Computed values

At the r²SCAN level, an In atom (with a share of the trapped electrons; neighbours O at 2.10, 2.30 and 2.34 Å; nearest metal In at 2.82 Å; 2.56 Å from the defect) at interstitial H (charge -1; as a hydroxyl; nearest metals In at 2.5 Å, In at 2.5 Å, In at 2.6 Å, Zn at 2.9 Å and Ga at 3.1 Å) in glassy InGaZnO4 (remark: such values missed their lab check, which had only other elements; a learned potential made the glass; metals trap two of the electrons, and in HSE06 such forms are almost never as stable as charge +1; includes a lasting rearrangement of the glass) shows an indium-115 quadrupolar coupling C_Q of -400 MHz and a quadrupole asymmetry parameter η of 0.15.